Computed values

| Crystal | Symmetry | System | expt. | Method | E_form [eV per atom] |
|---|---|---|---|---|---|
| LiNiNbO4 | #95 | - | - | r2SCAN+U | -2.37 |
| GeMoO2 | #64 | - | - | vdW-DF-cx | -1.14 |
| SrTaO2N | P4/mmm | - | - | r2SCAN+rVV10 | -2.67 |
| ordered Cd0.2Zn0.8S | #160 | - | - | DFT-r2SCAN | -0.93 |
| La3Pd4Si4 | Immm | - | - | DFT-r2SCAN | -0.98 |
| Li2ZnGe3 | #156 | - | - | DFT-r2SCAN | -0.22 |
| SrPd3Al2 | P6/mmm | - | - | DFT-r2SCAN | -0.86 |
| calcium monoaluminate | #63 | - | CaAl2O4 (P21/c): formation enthalpy -2321.3 kJ/mol (298 K) | DFT-r2SCAN | -3.24 |
| Ca2PbSnTe4 | #123 | - | - | r2SCAN+rVV10 | -1.15 |
| face-centered cubic rhenium | - | - | - | DFT-r2SCAN | 0.06 |
| Mo53Cu | #221 | spin-unpolarized | - | DFT-r2SCAN | 0.02 |
| Sc4MgAg3 | #47 | - | - | DFT-r2SCAN | -0.20 |
| Y4Se7 | P-4b2 | - | - | optB86b-vdW | -1.80 |
| Pd3Te2 | #63 | - | - | rev-vdW-DF2 | -0.31 |
| Er3Ni6Si2 | #229 | - | - | DFT-r2SCAN | -0.70 |
| ordered Mg0.5Hg0.5S | #115 | - | - | r2SCAN+rVV10 | -0.92 |
| Au3GaAl2 | #11 | - | - | DFT-r2SCAN | -0.34 |
| Hf3ZrC2 | R-3m | - | - | DFT-r2SCAN | -0.77 |
| Ag2InAlSe4 | #82 | - | - | r2SCAN+rVV10 | -0.60 |
| ZrNbCu | P4/nmm | - | - | DFT-r2SCAN | -0.08 |
| Ca2Pt8Si | #187 | - | - | DFT-r2SCAN | -0.74 |
| LaPd2Au | #123 | - | - | DFT-r2SCAN | -0.74 |
| Rb2PbO2 | #2 | - | - | DFT-r2SCAN | -1.37 |
| HfAuGa | #187 | - | - | DFT-r2SCAN | -0.57 |